| Crystal | System | Functional | Result |
|---|---|---|---|
| TS of the addition channel leading to Mo(SiH2ClO)Cl5 in the gas-phase reaction of MoOCl4 with SiH2Cl2 | on the S = 0 spin surface | ωB97X-D3(BJ) | d(Si–Cl) of the breaking bond 2.32 Å; Mayer bond order of the breaking Si–Cl bond 0.65; length of the developing molybdenum–chlorine bond 2.55 Å; BO_Mayer(Mo–Cl) of the forming bond 0.62; length of the developing silicon–oxygen bond 1.87 Å; BO_Mayer(Si–O) of the forming bond 0.60 |
| the reactant complex of the gas-phase ligand exchange WCl5 + SiH(CH3)3 → WHCl4 + SiCl(CH3)3 | doublet | ωB97X-D3(BJ) | distance between the Si and Cl atoms that become bonded in the reaction 3.51 Å; MBO(Si–Cl) for the bond formed during the reaction 0.02 |
| the gas-phase addition WO2Cl2 + SiH2Cl2 → WO(SiH2ClO)Cl3 | - | ωB97X-D3(BJ) | Si···Cl distance for the cleaved bond in the product 3.66 Å; Si-Cl Mayer BO (cleaved bond, product) 0.00; d(W–Cl) of the new bond in the product 2.30 Å; MBO(W–Cl) for the new bond in the product 1.07; d(Si–O) of the new bond in the product 1.65 Å; MBO(Si–O) for the new bond in the product 1.07 |
| saddle point for the gas-phase SiH2Cl2 + AlI3 → SiH2ClI + AlClI2 ligand-exchange reaction | on the S = 0 spin surface | ωB97X-D3(BJ) | d(Si–Cl) of the breaking bond 2.33 Å; Mayer bond order of the breaking Si–Cl bond 0.66; d(Al–I) of the breaking bond 2.55 Å; Mayer bond order of the breaking Al–I bond 0.82; length of the developing silicon–iodine bond 2.79 Å; BO_Mayer(Si–I) of the forming bond 0.61 |